First-principles data

* reaction AlH(hfac)* → AlH* + hfac* on Al-terminated θ-CuAl2(001), hfac: hexafluoroacetylacetonate: harmonic transition-state theory on r2SCAN+rVV10//rev-vdW-DF2 (remark: the same calculation in rev-vdW-DF2 missed its lab check on barriers; the surface itself rearranges; the barrier may be too low, as DFT didn't follow the whole path; DFT didn't follow the whole path) log10(k_rev/s⁻¹) at 300 °C, per site at unit coverages 3.0
* gas-phase dissociation AlBr3(NHMe2) → AlBr2(NHMe2) + Br: CCSD(T)//ωB97X-D3(BJ) (remark: not checked against measurements) 0 K bond dissociation energy 4.61 eV
* monoclinic HfO2 in P21/c, interstitial Hf, net spin 0 μB at charge +2 and 1 μB at charge +1: HSE06 (remark: a lower electronic state was found; the host also self-traps holes; such values missed their lab check) emission bandwidth at 0 K for hole capture by a center of charge +1 0.46 eV
* NHNH* → 2 NH* on Rh(211): optB88-vdW//rev-vdW-DF2 (remark: not checked against measurements) reaction energy at infinite separation of the adsorbed species -1.10 eV
* Ce-doped o-HfO₂ (Pca2₁) at 6.25% of the cation sites, with the dopants layered in successive adjacent cation planes perpendicular to b, relaxed lattice, Hf₃₀Ce₂O₆₄ simulation cell: r2SCAN+rVV10 average transverse effective charge Z*_T of Ce 5.45 e, average transverse effective charge Z*_T of Hf 5.24 e, average transverse effective charge Z*_T of O -2.63 e
* initially clean monoclinic ZrO₂(1̄11) with 0.8 × 10¹⁴ O atoms per cm² replaced, each by 2 Br atoms, surface area of 1.33 nm² per cell: r2SCAN+rVV10 vacuum-level shift ΔE_vac from the unmodified surface, with the slab-interior potential as reference 0.45 eV
* the reaction Ir(CH2CHCH2)3* → Ir(CH2CHCH2)2(CH2CHCH)* + H* on Al/Ir-terminated IrAl(110): optB88-vdW//rev-vdW-DF2 (remark: the same calculation in rev-vdW-DF2 missed its lab check; the barrier may be too low, as DFT didn't follow the whole path) activation energy from the adsorbed reactant 0.31 eV, transition-state energy referenced to the vapor-phase reactant -0.45 eV
* gaseous Sn(OH)(Me-amd), name: (N,N'-dimethylacetamidinato)(hydroxo)tin: binary-encounter-Bethe (BEB) theory on Hartree-Fock orbitals with an ωB97M-V threshold (remark: not checked against measurements) electron-impact TICS at 50 eV 18.1 Å², electron-impact TICS at 70 eV 19.3 Å², electron-impact TICS at 100 eV 18.8 Å², electron-impact TICS at 200 eV 15.0 Å², electron-impact TICS at 500 eV 8.85 Å², electron-impact TICS at 1000 eV 5.38 Å²